Simulation summary

Tricarbonyl(trimethylenemethane)ruthenium adsorbed on a full inhibitor layer of (tert-butyl)(dimethylamino)dimethylsilane (bound by SiMe2(tBu)(NMe2) → SiC8H20N* + ½ H2; 1.9 per nm²), less one molecule per cell, on bare ruthenium(0001) (lateral cell area: 1.57 nm²) was studied in transition-state theory on rev-vdW-DF2//r²SCAN+rVV10 (remark: not checked against measurements; with estimated vibrations), where its Ea(molecular desorption, 250 °C) in the Arrhenius rate law equals 2.74 eV, its log10 of the first-order rate constant for molecular desorption in s⁻¹ at 150 °C equals -14.5, its log10 of the first-order rate constant for molecular desorption in s⁻¹ at 250 °C equals -8.2 and its log10 of the first-order rate constant for molecular desorption in s⁻¹ at 350 °C equals -4.0.
Within ωB97M-V//r²SCAN+rVV10, the reaction [C4H9S]* + GaMe3 → Me* + [C4H9S]GaMe2 (GaMe3 = trimethylgallium) at a full inhibitor layer of butanethiol (bound by BuSH + OH* → C4H9S* + H2O; 3.3 per nm²) on a-HfO2 with a surface OH coverage of 6.7 per nm² (lateral cell area: 1.19 nm²) (remark: not checked against measurements; one patch of a glass that a learned potential made) is found to have a reaction energy to the fully separated products, referenced to the separated reactants of 0.77 eV.